Within r²SCAN, Ti₂Ru₅GeB₂ (P4/mbm) is found to have a colour CIELAB (L*) of 78, a colour CIELAB (a*) of 1, a colour CIELAB (b*) of 1 and a colour CIELAB (C*) of 2.
Within r²SCAN+rVV10, Cs2HoTmSe4 (P2/m) is found to have an electrons per atom (filled shells, Cs 5p) of 6.0, a band centre from the valence band top (filled shells, Cs 5p) of -8.41 eV, an electrons per atom (filled shells, Ho 5d) of 1.8, an electrons per atom (filled shells, Tm 5d) of 1.8, an electrons per atom (filled shells, Se 4p) of 4.9 and a band centre from the valence band top (filled shells, Se 4p) of -1.58 eV.